Computed values

Calculations on a Hf atom (bonded to 6 O at 2.02 to 2.19 Å; 2.0 Å from the defect's centre; 3.4 Å into the monoclinic HfO2(010) from the electrode's outer plane) at an O vacancy (4.1 Å into the monoclinic HfO2(010) from the electrode's outer plane) in a stack of TiN(001)/m-HfO2(010)/TiN(001) stack with 7.5 extra O atoms per nm² with LAK ΔSCF on r²SCAN geometries (remark: atoms' shifts narrowly missed their lab check; one small model of the interface; includes a wider rearrangement of the stack; atoms move off their sites; the defect has rebonded away from its first site; a lower structure may be missing; the frozen core made Hf's shifts 21% too large in test molecules) yield a Hf 4f core-level shift (CLS) referenced to the same atom in the defect-free cell of 0.31 eV.

Calculations on a Hf atom (bonded to 7 O at 2.05 to 2.32 Å; bonded to the added O; 3.2 Å into the amorphous HfO2 from the interface) at interstitial O (charge 0; 2.8 Å into the amorphous HfO2 from the interface) in a stack of amorphous HfO2 on amorphous In3GaZn2O8 with r²SCAN ΔSCF on HSE06 geometries (remark: atoms' shifts narrowly missed their lab check; one small model of the interface; includes a wider rearrangement of the stack; atoms move off their sites; the frozen core made Hf's shifts 21% too large in test molecules) yield a Hf 4f chemical shift from the average binding energy in the bulk-like region of the amorphous HfO2 in the absence of the defect of 0.39 eV.